DFT results

Na3Sb3O6(AsO4)2 [P21/c]
functional: HSE
theoretical smallest direct band-gap energy E_g,dir: 3.84 eV
theoretical band gap including spin-orbit coupling: 3.62 eV
theoretical minimum direct band gap with spin-orbit coupling: 3.84 eV

Pt3AlB [R-3c]
functional: r²SCAN
density of electronic states at ε_F: 0.14 per eV per atom

HfNbNi14 [P4/mmm]
functional: r²SCAN
theoretical band gap including spin-orbit coupling: 0.00 eV

Sc3AuZn2 [P4/mmm]
functional: r²SCAN
average QTAIM charge of Sc: 1.52 e
average QTAIM charge of Au: -1.79 e
average QTAIM charge of Zn: -1.38 e

cubic YbCu4Ag [#216]
functional: r²SCAN
reflection dip wavelength λ_dip: 510 nm
R at the reflectance dip: 50 %

tetragonal Sc5Co2Sn [#140]
functional: r²SCAN
d_NN(Co–Co): 2.21 angstrom
first-neighbor distance r(Sc–Co): 2.73 angstrom
first-neighbor distance r(Sc–Sn): 3.02 angstrom

monoclinic Ca2FePdO6 [#14]
functional: r2SCAN+U
maximum spin moment within an atomic sphere: 3.57 μ_B
energy of the lowest competing magnetic order relative to the lowest altermagnetic order: -19 meV per magnetic atom

C11H12O5N2 [P1]
functional: r2SCAN+rVV10
average electron effective mass: 15.00 mₑ